ScZr₃ [Pm3̄m, #221] by r2SCAN+rVV10 => mass density 5.71 g/cc, energy relative to the most stable decomposition products 81 meV per atom, cohesion energy 5.47 eV atom⁻¹, density of states at the Fermi energy 1.48 per eV per atom
CuAl5Se8 [F-43m], (100) surface by r²SCAN => specific surface energy 0.4 J m-2
Hf4VO8 [C2/m] by r2SCAN+U+rVV10 => modulus of rigidity (G) 67 GPa, E 172 GPa
Ca₂WO₅ [P2₁/c, #14] by r2SCAN+U => modulus of rigidity (G) 63 GPa, E 161 GPa